Relaxed structures from a DFT study of interstitial H near the interface of GeO2 on Ge(110)

They can include metastable forms and reference structures, such as a clean host or a free molecule. Learned potentials proposed many of the starting structures, and made any amorphous part.

A periodic cell (Ge254H9O142, charge -1), relaxed in HSE06:
405
Lattice="11.3532 12.0419 0 -11.3532 12.0419 0 -0.2367 0.3268 27.2834" pbc="T T T"
Ge 2.765 14.145 0.7
Ge -8.587 14.157 0.702
Ge -2.88 6.127 0.753
Ge 2.621 6.171 0.775
Ge -8.695 10.078 0.816
Ge -2.957 10.118 0.812
Ge 2.663 10.078 0.822
Ge 8.365 10.082 0.804
Ge 1.326 12.169 0.844
Ge -2.906 18.21 0.753
Ge 2.614 18.213 0.773
Ge 1.316 4.087 0.881
Ge -10.016 12.18 0.851
Ge -4.264 12.171 0.929
Ge 7.081 12.151 0.931
Ge 7.256 16.026 0.881
Ge -4.101 16.052 0.885
Ge 1.327 16.116 0.887
Ge -4.298 8.108 1.048
Ge 1.19 8.143 1.04
Ge -2.711 14.018 0.969
Ge 8.642 13.988 0.973
Ge 1.189 20.184 1.057
Ge 6.983 8.108 1.157
Ge 4.261 6.176 2.701
Ge -7.103 14.171 2.703
Ge 4.249 14.155 2.703
Ge 4.23 18.144 2.721
Ge -1.477 6.107 2.827
Ge 4.198 10.034 2.8
Ge -7.188 10.109 2.817
Ge -1.535 10.139 2.84
Ge -5.77 12.119 2.836
Ge 5.556 12.093 2.825
Ge 5.708 16.14 2.811
Ge -5.669 16.167 2.799
Ge -1.471 18.134 2.801
Ge -1.532 22.194 2.808
Ge -0.016 4.124 2.934
Ge -11.358 12.09 2.909
Ge -0.015 12.091 2.907
Ge -0.005 16.165 2.937
Ge -1.358 2.086 2.963
Ge -5.735 8.115 2.993
Ge -0.124 8.14 3.046
Ge -1.358 14.13 2.961
Ge -0.138 20.182 3.055
Ge 5.714 8.108 3.252
Ge 2.82 14.14 4.75
Ge -8.533 14.15 4.749
Ge 2.839 6.102 4.761
Ge 2.81 10.108 4.827
Ge 8.485 10.224 4.841
Ge -4.335 12.128 4.839
Ge 6.999 12.156 4.817
Ge -4.327 16.122 4.847
Ge -2.851 18.058 4.831
Ge 2.835 18.145 4.795
Ge 1.415 4.121 4.894
Ge -2.895 6.106 4.853
Ge 1.401 8.102 4.938
Ge -8.546 10.107 4.861
Ge -2.91 10.136 4.863
Ge -9.933 12.123 4.886
Ge 1.415 12.111 4.875
Ge -2.895 14.125 4.867
Ge 8.457 14.14 4.868
Ge 1.421 16.151 4.905
Ge 7.042 16.151 4.87
Ge 1.397 20.145 4.942
Ge -4.307 8.116 4.97
Ge 7.414 8.115 5.436
H -2.927 20.155 6.748
Ge 4.203 6.107 6.822
Ge -1.459 10.119 6.846
Ge 4.201 10.121 6.846
Ge -5.731 12.141 6.843
Ge 5.628 12.129 6.84
Ge 4.207 14.132 6.799
Ge -7.146 14.151 6.799
Ge 4.226 18.154 6.84
Ge -1.444 22.186 6.843
Ge -1.452 2.097 6.856
Ge -0.037 4.108 6.876
Ge -1.463 6.108 6.866
Ge -0.043 8.107 6.905
Ge -7.127 10.117 6.863
Ge -11.37 12.141 6.877
Ge -0.039 12.129 6.858
Ge -1.451 14.139 6.855
Ge -0.015 16.139 6.897
Ge 5.63 16.139 6.865
Ge -5.717 16.151 6.862
Ge -1.449 18.126 6.863
Ge -0.051 20.149 6.905
Ge -5.712 8.111 6.967
Ge 5.58 8.112 7.012
Ge 2.8 6.111 8.845
Ge -8.57 10.116 8.848
Ge 2.78 10.118 8.845
Ge 8.478 10.108 8.848
Ge -4.279 12.138 8.816
Ge 7.077 12.129 8.818
Ge -8.566 14.15 8.816
Ge 2.787 14.13 8.816
Ge 1.37 4.12 8.887
Ge -2.863 6.106 8.899
Ge 1.369 8.103 8.898
Ge -2.875 10.116 8.856
Ge -9.971 12.141 8.876
Ge 1.362 12.127 8.87
Ge -2.865 14.147 8.851
Ge 8.488 14.141 8.851
Ge 1.391 16.147 8.894
Ge 7.066 16.144 8.858
Ge -4.284 16.152 8.86
Ge -2.863 18.157 8.892
Ge 2.802 18.154 8.851
Ge 1.369 20.145 8.893
Ge -4.287 8.104 8.966
Ge 7.049 8.104 8.985
Ge -1.439 2.127 10.846
Ge -7.109 10.108 10.811
Ge 4.242 10.1 10.813
Ge -5.721 12.127 10.783
Ge 5.634 12.116 10.784
Ge -7.131 14.144 10.798
Ge 4.223 14.127 10.798
Ge -1.439 14.177 10.846
Ge -5.724 16.149 10.837
Ge 5.626 16.138 10.836
Ge -1.459 22.144 10.847
Ge -0.039 4.131 10.901
Ge 4.211 6.106 10.87
Ge -0.026 8.112 10.914
Ge -1.455 10.101 10.852
Ge -0.064 12.129 10.87
Ge -0.031 16.177 10.9
Ge 4.214 18.141 10.869
Ge -0.028 20.154 10.91
Ge -0.056 24.166 10.869
Ge -1.494 6.12 10.957
Ge -5.711 8.102 10.986
Ge 5.648 8.101 11.011
Ge -1.496 18.161 10.953
Ge -4.19 12.13 12.677
Ge 7.164 12.122 12.68
Ge -8.449 10.148 12.833
Ge 2.9 10.151 12.833
Ge -9.939 12.09 12.825
Ge 1.41 12.091 12.825
Ge -8.564 14.115 12.785
Ge 2.79 14.112 12.785
Ge -2.89 14.178 12.806
Ge 8.462 14.17 12.805
Ge 1.366 4.078 12.916
Ge 2.798 6.099 12.884
Ge 1.454 8.142 12.882
Ge -2.858 10.079 12.852
Ge 8.5 10.074 12.855
Ge -4.407 16.143 12.892
Ge 1.37 16.119 12.916
Ge 6.946 16.135 12.89
Ge 2.8 18.143 12.884
Ge 1.453 20.184 12.877
Ge -2.979 6.106 12.971
Ge -2.974 18.152 12.973
Ge -4.364 8.146 13.082
Ge 6.989 8.146 13.103
Ge -5.483 12.301 14.681
Ge 5.87 12.295 14.683
Ge -1.496 1.937 14.801
Ge -0.036 8.063 14.819
Ge -1.452 10.04 14.839
Ge -6.995 10.379 14.829
Ge 4.355 10.374 14.83
Ge -0.049 12.015 14.781
Ge -1.495 13.986 14.801
Ge -7.152 14.077 14.774
Ge 4.201 14.071 14.774
Ge -0.031 20.104 14.819
Ge -1.447 22.08 14.841
Ge -0.044 24.054 14.782
Ge -0.16 3.997 14.87
Ge -1.453 6.074 14.905
Ge -0.154 16.043 14.872
Ge -5.91 16.186 14.881
Ge 5.444 16.18 14.88
Ge -1.45 18.117 14.906
Ge 4.142 6.244 14.955
Ge 4.144 18.282 14.953
Ge -5.836 8.26 15.175
Ge 5.521 8.261 15.188
H -2.342 10.03 16.083
H 9.02 10.027 16.088
O -8.203 10.698 16.078
O 3.15 10.696 16.082
O -4.326 12.391 16.071
O 7.027 12.384 16.074
O -8.233 13.665 16.129
O 3.116 13.662 16.127
O -4.634 16.019 16.108
O 6.722 16.015 16.104
O 3.013 6.22 16.329
O -10.557 11.977 16.345
O 0.793 11.972 16.343
O 3.021 18.261 16.332
O 0.825 4.057 16.353
O 0.805 8.108 16.387
O 0.829 16.103 16.356
O 0.812 20.149 16.385
O -2.269 6.33 16.475
O -2.266 18.373 16.477
Ge -8.872 12.159 16.74
Ge 2.478 12.157 16.74
Ge -2.894 13.263 16.663
Ge 8.46 13.256 16.665
O -5.219 8.192 16.853
O 6.129 8.197 16.867
H -5.021 11.445 17.211
H 6.327 11.448 17.218
Ge 2.028 7.286 17.287
Ge 2.032 19.326 17.287
O -5.72 10.916 17.643
O 5.63 10.925 17.661
O -2.13 12.062 17.734
O 9.224 12.057 17.738
O -0.24 1.924 17.767
O -0.237 13.968 17.764
Ge -4.451 15.738 17.813
Ge 6.903 15.734 17.81
Ge 0.24 3.574 17.922
O -3.359 14.404 17.909
O 7.995 14.401 17.908
Ge 0.241 15.618 17.922
Ge -2.21 5.812 18.136
O 2.916 8.542 18.083
Ge -2.209 17.856 18.137
O 2.918 20.584 18.083
Ge -5.25 9.349 18.192
Ge 6.099 9.355 18.204
O -8.625 12.272 18.45
O 2.723 12.272 18.45
O -1.09 4.54 18.46
O -3.781 5.131 18.516
O 1.305 6.312 18.535
O -1.089 16.584 18.462
O -3.78 17.176 18.519
O 1.309 18.354 18.537
O -5.922 15.243 18.604
O 5.43 15.24 18.597
O -3.632 9.286 18.846
Ge -0.941 12.754 18.811
Ge 10.413 12.75 18.815
O 7.718 9.291 18.856
O 1.528 3.6 19.077
O 1.527 15.643 19.081
O -1.873 7.128 19.237
O -1.874 19.173 19.238
O 0.148 11.527 19.392
O 0.153 23.567 19.391
O 3.814 5.271 19.473
O 3.816 17.31 19.474
Ge 2.076 5.16 19.604
O -6.268 9.055 19.577
O 5.078 9.059 19.586
Ge 2.078 17.202 19.605
Ge -7.978 8.875 19.731
Ge 3.369 8.874 19.733
Ge -9.52 11.713 19.831
Ge 1.829 11.712 19.831
Ge -3.086 8.119 20.01
Ge -6.564 15.984 20.042
Ge 4.791 15.978 20.038
Ge -3.087 20.162 20.014
O -1.49 13.672 20.168
O 9.861 13.663 20.174
O -4.413 7.077 20.426
O -8.884 10.201 20.388
O 2.46 10.199 20.389
O -4.415 19.121 20.427
O 3.118 7.615 20.896
O 3.126 19.66 20.898
O -7.676 15.085 21.009
O 3.681 15.079 21.007
O -5.204 16.412 21.031
O 6.154 16.406 21.022
O -9.399 12.859 21.132
O 1.952 12.858 21.132
O 1.487 5.425 21.214
O 1.493 17.469 21.216
O -3.846 12.782 21.351
O 7.504 12.771 21.355
O -2.586 8.95 21.465
O -2.584 20.988 21.471
Ge -4.673 5.89 21.643
O -6.679 12.524 21.669
O 4.671 12.516 21.677
Ge -2.352 13.62 21.654
Ge 8.996 13.612 21.657
Ge -4.675 17.94 21.65
Ge -8.017 13.614 21.862
Ge 3.336 13.61 21.863
Ge 1.957 6.914 21.974
Ge 1.964 18.959 21.975
O -2.648 3.21 22.087
O -2.632 15.26 22.088
O 0.546 7.91 22.185
O -5.056 10.386 22.192
O 6.296 10.376 22.198
O 0.553 19.956 22.184
Ge -5.123 12.129 22.332
Ge 6.227 12.119 22.339
O -6.006 6.516 22.587
O 5.35 6.527 22.597
O -3.274 5.718 22.68
O -3.271 17.765 22.68
Ge -3.635 9.528 22.753
Ge 7.721 9.524 22.759
O -1.329 12.996 22.909
O 10.02 13 22.919
O 0.016 10.531 23.04
O 0.019 22.578 23.034
Ge -2.726 4.249 23.462
O 2.655 6.481 23.511
O -8.466 13.925 23.515
O 2.88 13.928 23.513
Ge -2.722 16.298 23.463
O 2.656 18.523 23.515
Ge 0.24 8.906 23.574
O -2.803 10.744 23.649
O 8.552 10.745 23.649
Ge 0.246 20.955 23.571
O -4.137 8.269 23.822
O 7.225 8.268 23.832
Ge -1.252 11.498 23.752
Ge 10.104 11.497 23.755
O -4.978 12.772 23.948
Ge -5.604 7.361 24.043
O 6.375 12.759 23.955
Ge 5.755 7.365 24.058
O -1.164 4.5 24.19
O -1.165 16.558 24.2
O -1.208 8.376 24.429
O -6.796 15.946 24.371
O 4.557 15.941 24.372
O -1.2 20.427 24.429
O -6.897 8.411 24.586
O 4.464 8.411 24.608
O -3.924 15.778 24.62
O 7.429 15.78 24.627
O 1.57 8.734 24.715
O 1.578 20.782 24.711
O 1.743 4.24 24.802
Ge -8.291 15.129 24.77
Ge 3.06 15.127 24.771
O 1.748 16.289 24.812
Ge 2.029 7.05 25.024
H -7.37 12.27 25.026
H 3.983 12.258 25.028
Ge 2.029 19.098 25.026
O 0.181 2.128 25.174
O 0.177 14.184 25.171
Ge -5.397 16.493 25.247
Ge 5.953 16.493 25.246
Ge 0.069 3.879 25.256
O -5.232 6.182 25.257
Ge -5.898 12.18 25.328
Ge 5.454 12.169 25.337
Ge 0.07 15.934 25.261
O -5.223 18.222 25.264
O 10.45 11.646 25.443
O -0.913 11.66 25.44
O 0.433 6.387 25.472
O 0.435 18.438 25.48
O -5.373 10.519 25.616
O 5.982 10.513 25.643
Ge -0.911 7.458 25.892
Ge -0.911 19.514 25.896
Ge -6.593 9.348 26.039
Ge 4.761 9.34 26.07
O -8.127 14.36 26.331
O 3.224 14.351 26.33
Ge -0.505 1.04 26.372
O -2.28 6.559 26.448
O 3.062 6.74 26.384
Ge -0.512 13.096 26.369
O 3.064 18.797 26.39
O -2.286 18.63 26.453
O -7.972 10.253 26.596
O 3.371 10.251 26.591
H 8.993 10.365 26.835
O -5.415 13.019 26.769
O 5.94 13.022 26.769
O -2.015 13.907 26.797
O 9.346 13.89 26.803
O -0.232 4.232 26.949
H -2.313 10.408 26.854
O -5.583 16.093 26.919
O 5.765 16.102 26.92
O -0.224 16.286 26.956
O -5.936 8.286 27.227
O -0.412 8.545 27.157
O -0.39 20.601 27.153
O 5.397 8.278 27.266
